Calculated properties

With hybrid DFT (HSE06), we obtain for the germanium-magnesium pair (GeAl–MgAl) in wurtzite aluminum nitride (space group #186) (charge -1, spin 1/2, about C1 symmetry, nucleus: Al with 4 N at 1.86 to 1.91 Å, 3.15 Å from the atom with the most spin) (remark: this charge is never the stable one; rough, as it's sensitive to the k-mesh; the isotropic part lacks core polarization) an isotropic hyperfine parameter a for ²⁷Al of 10.9 MHz and a ²⁷Al anisotropic hyperfine constant b (A∥ = a + 2b) of 1.26 MHz.

With LAK on r2SCAN geometries, we obtain for the F-43m phase of BAs with C-for-B substitution at 6.25% of the B positions (doping level 2.3×10²¹ cm⁻³) (periodic array of neutral dopants, at the undoped r2SCAN lattice, no spin-orbit coupling) (remark: the same calculation in HSE06 missed its lab check; the band is ill-defined at some k-points; the Fermi level is uncertain) a Fermi level position with respect to the valence band edge (EF − Ev) of 2.013 eV.

Calculations on substitutional selenium on the oxygen site (SeO) in sapphire (aluminum oxide) (charge +4, Se relaxed off the site, like an interstitial beside a vacancy, no free-carrier scattering, 1e20 defects/cm³, averaged over directions) with HSE06 (partly with r2SCAN force constants) + T-matrix and Boltzmann transport (remark: the same calculation in r2SCAN missed its lab check on dopants that give free carriers; the defect's scattering is probably a little low) yield a kL (T = 200 K) of 33.3 W m-1 K-1, a kL (T = 400 K) of 17.2 W m-1 K-1 and a kL (T = 600 K) of 12.5 W m-1 K-1.

Calculations on a Si atom (in H5Si2; bonded to 2 H and Si, and to O of the surface) of reacted Si2H6 (split into H5Si2 (on O) and H (on Ga)) on β-Ga2O3 (010) surface without adsorbates (coverage 0.73 per nm²) with HSE06 ΔSCF on r2SCAN+rVV10 geometries (remark: its lab check passed, but had no case like this; the surface is metastable, as it has a lower form; other products may be lower) yield a Si 2p3/2 BE (vs. E_vac of the adsorbate-free surface, one-point calibration to experiment) of 107.21 eV.

With HISS, we obtain for the vacancy-hydrogen pair (V(Si)–H(i)) in beta-silicon nitride (space group #176) (net spin 0 μB at charge -1 and 1 μB at charge -2, in a metastable form at charge -2) (remark: a lower electronic state was found; one charge is never the lowest (negative U); such values missed their lab check) a relaxation energy in charge state -1, from the equilibrium geometry of charge state -2 of 2.96 eV and a relaxation energy in charge state -2, from the equilibrium geometry of charge state -1 of 3.45 eV.

Calculations on a surface Ru atom (bonded to 9 Ru, and to N of the adsorbate; 0.1 Å above the adsorbate-free surface's top heavy atom) beside intact adsorbed (3-aminopropyl)triethoxysilane on bare Ru(0001) slab (coverage 0.63 per nm²) with PBEsol ΔSCF on r2SCAN+rVV10 geometries (remark: its lab check passed, but had no case like this) yield a Ru 3d5/2 BE (vs. EF, one-point calibration to experiment) of 279.84 eV and a XPS chemical shift of Ru 3d5/2 from the substrate component of -0.16 eV.

Calculations on Al(C2H5)2(acac) adsorbed on Al/Cu-terminated η2-CuAl(001) (axes b < c < a) (acac: acetylacetonate) with r2SCAN+rVV10//rev-vdW-DF2 (remark: the same calculation in rev-vdW-DF2 missed its lab check) yield an Ead (negative = bound) of -2.44 eV and a formation energy w.r.t. Al(s) + CH4(g) + H2O(g) + H2(g) of 4.70 eV.

With r2SCAN+rVV10, we obtain for the reaction B-O + HCl → B-Cl + H-O of one molecule with one B-O bond in boron-doped amorphous silica (4 B per 15 Si, Si30B8O72 supercell) (at one 1.36 Å bond picked for a low transition state, with the attacked B bonded to 3 O, and the leaving O to 1 B and 1 Si at an angle of 138° to the bond, in the product) (remark: the glass is a bond-switching model; the attacked bond doesn't fully break) a distance of the departing oxygen atom from the attacked boron atom of 1.65 Å, a distance from the molecule-derived Cl to the attacked B site of 1.86 Å, an interatomic distance between the reacting molecule's Cl and the migrating H of 2.79 Å and an internuclear distance r from the migrating H to the leaving-group O of 0.99 Å.